Calculated properties

compound & space group & case & functional & remark & ΔHf [eV atom⁻¹] & experiment \\
\hline
WC & F-43m & - & BEEF-vdW & - & 0.51 & WC (hexagonal, P-6m2): formation enthalpy -9.1 kcal/mol \\
Mn2CrGa3 & P4/mmm & - & r2SCAN meta-GGA & not the ground state & -0.14 & - \\
CaAgCl6 & R-3m & - & DFT (PBEsol) & - & -0.99 & - \\
Co2Ni3Pt5Cu6 & P1 & P1 order with 47% unlike pairs & r2SCAN meta-GGA & - & -0.02 & - \\
Ag3TlGa2Se6 & I-4 & - & PET-OMAD-S (machine-learned potential) & - & -0.32 & - \\
ordered TlCd0.5Zn0.5F3 & Fm-3m & - & optB88-vdW & - & -2.29 & - \\
Nb3ReS8 & P-6m2 & - & r2SCAN+D3(BJ) & - & -1.06 & - \\
Li2NiPbO4 & P2/m & - & r2SCAN meta-GGA & - & -1.46 & - \\